We ran transition-state theory on rev-vdW-DF2//r2SCAN+rVV10 on tetrakis(ethylmethylamido)hafnium adsorbed on a full inhibitor layer of bis(dimethylamino)dimethylsilane (bound by SiMe2(NMe2)2 + H* → SiC4H12N* + C2H7N; 2.1 per nm²) on non-crystalline SiO2 with 4.1 surface OH groups per square nanometer (lateral cell area 1.45 nm², under 10 Pa of gas) (remark: not checked against measurements; one patch of a glass that a learned potential made; the slab has a lower form; with estimated vibrations) and found that its log10 of the equilibrium fractional coverage by the intact molecule, ignoring reactions (250 °C) is -10.5.